Crystal & Space group & System & Functional & Remark & Result & experiment \\
\hline
LN-type ZnSnO$_{3}$ & - & +4.5% uniaxial strain along [1-100] & PBEsol & - & cell volume per atom 11.4 Å³ per atom & - \\
Au$_{2}$Zn$_{3}$ & R$\bar{3}$m & - & r2SCAN+D3(BJ) & - & cell volume per atom 15.1 Å³ per atom & - \\
Ge3Bi2Se2Te4 & R3m & - & rVV10 & - & density of electronic states g(E) within roughly 0.4 eV on either side of the Fermi level 0.263 states/eV per atom & - \\
Ti$_{3}$Ru$_{3}$GeSi$_{2}$ & P$\bar{6}$2m & - & PBEsol & - & lowest zone-centre optic mode frequency (negative when imaginary) 70.63 cm-1 & - \\
Zr$_{8}$TaW & P$\bar{1}$ & - & PBEsol & - & cell volume per atom 20.9 Å³ per atom & - \\
AgBTe$_{2}$ & C2/m & - & r2SCAN & - & cell volume per atom 24.9 Å³ per atom & - \\
ZrPd$_{2}$Zn & I4/mmm & - & PBEsol & - & density of electronic states g(E) within roughly 0.2 eV on either side of the Fermi level 0.697 states/eV per atom; Fermi velocity averaged over the Fermi surface 1.758 10⁵ m/s; G$_{VRH}$ 46.04 GPa; E$_{VRH}$ 126.4 GPa; elastic constant C$_{11}$ 185.7 GPa; elastic constant C$_{12}$ 158.3 GPa & - \\
1T-MoTe2 & P-3m1 & on the lattice of VTe2 & rVV10+SOC & - & calculated E$_{g}$ 0.00 eV & unstrained MoTe2 (P63/mmc): band gap 1.0 eV (single crystal, resistivity versus temperature) \\
Ti3MoSi2 & P4/mmm & - & PET-MAD-S 1.6 (machine-learned potential) & - & elastic constant C$_{44}$ 61.70 GPa; Hill-averaged Poisson ratio 0.338 & - \\
CaCN$_{2}$ & R$\bar{3}$m & - & PBEsol & doubtful: two programs disagree under PBEsol & κ$_{l}$,avg (300 K) 15.16 W/mK; basal-plane (⊥ c) lattice thermal conductivity at T = 300 K 15.31 W/mK; c-axis lattice thermal conductivity at 300 K 14.87 W/mK; average lattice thermal conductivity of the isotopically pure crystal at 300 K 15.36 W/mK & - \\
Mo$_{2}$ZrN & Cmmm & on the lattice of Hf2ZrN & PBEsol & - & density of electronic states g(E) within roughly 0.2 eV on either side of the Fermi level 0.999 states/eV per atom; Fermi velocity averaged over the Fermi surface 2.798 10⁵ m/s & - \\
Al$_{2}$S$_{2}$Se & Imm2 & - & M06-SX & - & calculated lowest direct band-gap energy E$_{dir}$ 2.383 eV & - \\
Zn$_{2}$Al$_{2}$Se$_{3}$Te$_{2}$ & P$\bar{3}$m1 & - & rVV10 & doubtful: two programs disagree under rVV10 & orientationally averaged effective hole mass (harmonic average) 0.630 m₀ & - \\
Mo$_{2}$AlRh & Pmm2 & - & PBEsol & - & calculated E$_{g}$ 0.00 eV & - \\
CrHfAs2 & P-3m1 & +2% biaxial strain in the (0001) plane & r2SCAN & - & density of electronic states g(E) within roughly 0.4 eV on either side of the Fermi level 0.454 states/eV per atom; ω$_{max}$(Γ) of the simulation cell 240.3 cm-1; maximum atom-resolved spin moment 3.198 Bohr magnetons; energy relative to the unstrained structure 8.168 meV per atom; mean in-plane normal stress in the tension-positive convention 3.486 GPa & - \\
KBaHgAs & F$\bar{4}$3m & - & r2SCAN & without LO-TO splitting & maximum zone-center phonon frequency (no LO-TO splitting) 129 cm-1 & - \\
NaGaSi & P63/mmc & - & mBEEF & - & heat of formation -0.07 eV/atom & - \\
PdPt$_{2}$Bi$_{2}$ & R$\bar{3}$m & -2% biaxial strain in the (0001) plane & HSE06 & without LO-TO splitting & maximum zone-center phonon frequency (no LO-TO splitting) 159 cm-1 & - \\
Na$_{2}$MgHgF$_{6}$ & R3 & -1% uniaxial strain along [1-100] & PBEsol & - & static ε$_{r}$ 6.9 & - \\
MgPd$_{5}$ & Cmmm & - & rMS-RPBEl & - & density of electronic states g(E) within roughly 0.2 eV on either side of the Fermi level 1.001 states/eV per atom & - \\
YPdSi$_{2}$ & R$\bar{3}$m & - & r2SCAN & - & cell volume per atom 18.1 Å³ per atom & - \\
La$_{6}$LuScO$_{2}$ & Fm$\bar{3}$m & - & r2SCAN+D3(BJ) & - & density of electronic states g(E) within roughly 0.2 eV on either side of the Fermi level 0.815 states/eV per atom & - \\
Sr$_{2}$RuAgN & P4/mmm & - & mBEEF & - & cell volume per atom 22.7 Å³ per atom & - \\
LaY$_{2}$In & Pmm2 & - & PBEsol & - & cell parameter a 3.639 angstrom; lattice parameter b 4.689 angstrom; unit-cell edge length c 6.840 angstrom; density 6.141 g/cm3; mean nearest-neighbour (NN) spacing 3.279 angstrom & - \\
LaLuInF$_{7}$ & Amm2 & - & PBEsol & - & cell volume per atom 18.0 Å³ per atom & - \\
A15 V3Sn & Pm-3n & - & PBEsol+DMFT & - & max. long-lived d moment (PM state) 0.400 Bohr magnetons; maximum equal-time d-shell moment 1.958 Bohr magnetons; quasiparticle mass renormalisation 1.425 & - \\
La2YGe & P4/mmm & - & SCAN+rVV10 & - & cell volume per atom 27.4 Å³ per atom & - \\
CsKTe & F$\bar{4}$3m & - & PBEsol & - & ω$_{max}$(Γ) of the simulation cell 98.58 cm-1 & - \\
MgLuAlO$_{4}$ & Imma & +2% uniaxial strain along [010], other dimensions held & HSE06+BSE & - & refractive index n at 589 nm with electron-hole interaction 1.911 & - \\
SnPbGe$_{4}$ & Imm2 & +2.25% shear strain between [010] and [100] & vdW-DF-cx & - & density of electronic states g(E) within roughly 0.2 eV on either side of the Fermi level 0.159 states/eV per atom; energy relative to the unstrained structure 0.875 meV per atom; σ$_{shear}$ 0.368 GPa & - \\
Ta$_{4}$WRu$_{3}$ & I4/mmm & - & PBEsol & without LO-TO splitting & maximum zone-center phonon frequency (no LO-TO splitting) 210 cm-1 & - \\
TiNbVBi & I4/mmm & -0.5% biaxial strain in the (100) plane & PBEsol & - & cell volume per atom 17.6 Å³ per atom & - \\